V4HfTiO10 (space group Amm2, #38), neutral O vacancy (Vac_{O}) (next to 2 Ti and 2 V), 48-atom cell, chemical potentials of the pure elements; HSE06; formation energy: 5.59 eV
HfCo2P2 (space group P-3m1, #164), neutral interstitial N atom (N_{i}), 30-atom cell, chemical potentials of the pure elements; PET-OMat-S (machine-learned potential); formation energy: 1.21 eV
Ba2SrMg (space group P4mm, #99), neutral Ba vacancy (V_{Ba}) (13-fold site), 32-atom cell, chemical potentials of the pure elements; rVV10 (remark: doubtful: it includes the strain energy of another functional's geometry); formation energy: 1.37 eV
CdTiO3 (space group Pmc21), neutral O vacancy (site 3 of 4), 40-atom cell, from the pure elements; PBEsol; formation energy: 4.30 eV
ordered Sn0.2Ge0.2Si0.6 (space group C2/m, #12), neutral Si vacancy (V_{Si}) (next to 1 Ge and 3 Sn), 30-atom cell, chemical potentials of the pure elements; PET-OMAD-S (machine-learned potential); formation energy: 0.91 eV
KMgAuSe2 (space group P2/c, #13), neutral native Mg interstitial (Mg_{i}), 30-atom cell, chemical potentials of the pure elements; optPBE-vdW (remark: doubtful: it includes the strain energy of another functional's geometry); formation energy: 0.23 eV
Sr4Zn (space group Pm-3m, #221), neutral Sr vacancy (V_{Sr}) (12-fold site), supercell of 35 atoms, under strontium-rich conditions; r2SCAN; formation energy: 0.73 eV
HfTaV2Ge2 (space group P4mm, #99), neutral Ta vacancy (Vac_{Ta}), 24-atom cell, chemical potentials of the pure elements; LDA (remark: doubtful: it includes the strain energy of another functional's geometry); formation energy: 2.82 eV
Pb2Sn4S3Se3 (space group P3m1, #156), neutral S vacancy (V_{S}) (site 2 of 3), 36-atom cell, chemical potentials of the pure elements; HSE06 (remark: doubtful: it includes the strain energy of another functional's geometry); formation energy: 1.57 eV
Au7AgIn6Sn2 (space group Pmm2, #25), neutral Ag antisite on the Sn site (Ag_{Sn}) (next to 2 Ag and 5 Au), 32-atom cell, chemical potentials of the pure elements; PET-OMat-S (machine-learned potential) (remark: doubtful); formation energy: 0.43 eV
YTiAu6 (space group Pmm2, #25), neutral Y vacancy (V_{Y}), 32-atom cell, chemical potentials of the pure elements; HSE06 (remark: doubtful: it includes the strain energy of another functional's geometry); formation energy: 4.05 eV
GaAl4P2Sb3 (space group Imm2), neutral Ga-on-Al antisite (next to 1 P and 3 Sb), 30-atom cell, from the pure elements; HSE06 (remark: doubtful: it includes the strain energy of another functional's geometry); formation energy: 0.17 eV
SrCu4As2 (space group P42/mnm), neutral As interstitial, 28-atom cell, from the pure elements; PET-OMat-S (machine-learned potential); formation energy: 2.09 eV
Sc2IrInO8 (space group Cmmm, #65), neutral O vacancy (V_{O}) (next to 1 Ir), 24-atom cell, chemical potentials of the pure elements; TM (remark: doubtful: it includes the strain energy of another functional's geometry); formation energy: 2.14 eV
Y3TiGa12 (space group P4/mmm, #123), neutral Ga vacancy (V_{Ga}) (site 3 of 5), 32-atom cell, chemical potentials of the pure elements; PBEsol; formation energy: 0.96 eV
Sn5S6Se4 (space group P-3m1), neutral S interstitial, 45-atom cell, from the pure elements; r2SCAN+D3(BJ); formation energy: 1.07 eV
Ba3Sc2WO9 (space group P-3m1, #164), neutral Ba vacancy (V_{Ba}) (site 1 of 2), 30-atom cell, chemical potentials of the pure elements; r2SCAN+D3(BJ)-ATM; formation energy: 9.76 eV
La3CdAlS7 (space group P63, #173), neutral S vacancy (V_{S}) (site 2 of 3), 24-atom cell, chemical potentials of the pure elements; r2SCAN+SOC (remark: doubtful: it includes the strain energy of another functional's geometry); formation energy: 3.02 eV
Zn8SSe7 (space group P3m1), neutral Zn vacancy (site 3 of 8), 48-atom cell, from the pure elements; r2SCAN; formation energy: 3.69 eV
InB4N4P (space group R3m, #160), neutral N antisite on the P site (N_{P}), 40-atom cell, chemical potentials of the pure elements; HSE06 (remark: doubtful: it includes the strain energy of another functional's geometry); formation energy: -1.20 eV
Y5PdCu4 (space group P4/mmm, #123), neutral Pd antisite on the Cu site (Pd_{Cu}) (site 2 of 2), 40-atom cell, chemical potentials of the pure elements; r2SCAN; formation energy: -1.34 eV
CsKIn2Pb2 (space group P4mm), neutral Cs-on-K antisite, 24-atom cell, from the pure elements; r2SCAN; formation energy: -0.07 eV
Pd5SnGe (space group P4/mmm), neutral Sn-on-Pd antisite (12-fold site), 28-atom cell, from the pure elements; r2SCAN; formation energy: 1.74 eV
Nb4AlGeC2 (space group P-6m2), neutral Nb vacancy (site 2 of 2), 32-atom cell, from the pure elements; BEEF-vdW (remark: doubtful: it includes the strain energy of another functional's geometry); formation energy: 3.98 eV